HfMoN₂(112̄0) slab in P6̄m2, 7.3 Å film; PET-OMAD-S (machine-learned potential); surface energy: 1.31 J/m2
Cu₆Pt(100) slab in C2/m, 4.3 Å film; PBEsol (remark: doubtful: it includes the strain energy of another functional's geometry); surface energy: 1.71 J/m2
As₂GaIn₂N(100) slab in I4̄m2, 4.0 Å film; SevenNet-l3i5 (machine-learned potential); surface energy: 0.42 J/m2
NbO₄Ti(100) slab in I4̄m2, 7.8 Å film; BLYP (remark: doubtful: it includes the strain energy of another functional's geometry); surface energy: 0.52 J/m2
rock-salt YAs in Fm-3m, (001) surface, 17.5 Å film; PBEsol (remark: doubtful: it includes the strain energy of another functional's geometry); surface energy: 0.79 J/m2
As₂MnNb(112̄0) slab in P3̄m1, 3.4 Å film; PBEsol; surface energy: 1.15 J/m2
CuPt-ordered In₀.₅Ga₀.₅Sb(112̄0) slab, 4.4 Å film; PBE (remark: doubtful: it includes the strain energy of another functional's geometry); surface energy: 0.29 J/m2
Heusler Ag₂InLi(110) slab, 9.4 Å film; r2SCAN (remark: doubtful: it includes the strain energy of another functional's geometry); surface energy: 0.75 J/m2
tetragonal ErLiO₂(001) slab, 7.8 Å film; PBE (remark: doubtful: the run may have ended in a false, metastable or unconverged electronic or spin state); surface energy: 0.53 J/m2
wurtzite InN(112̄0) slab in P6₃mc, 7.2 Å film; r2SCAN; surface energy: 1.51 J/m2
HfMoSi(010) slab in Pnma, 6.9 Å film; MACE-MPA-0 (machine-learned potential); surface energy: 2.55 J/m2
AsCoCuGa(010) slab in Pmn2₁, 17.3 Å film; PET-OMat-S (machine-learned potential); surface energy: 1.38 J/m2
alpha-Zr in P63/mmc, (0001) surface, 12.9 Å film; PBEsol (remark: doubtful: it includes the strain energy of another functional's geometry); surface energy: 1.73 J/m2; vs experimental value: Zr (α (hcp), P63/mmc): mean surface energy = 1.9 J/m²
half-Heusler NiSnTi(110) slab, 4.1 Å film; PBEsol; surface energy: 1.87 J/m2
Li₃Mg₂(100) slab in C2/m, 7.2 Å film; MACE-MPA-0 (machine-learned potential); surface energy: 0.71 J/m2
wurtzite MgO(101̄0) slab, 11.4 Å film; rigid-ion Morse (force field); surface energy: 1.22 J/m2; vs experimental value: MgO (Fm-3m): surface energy = 1.2 J/m² (298 K)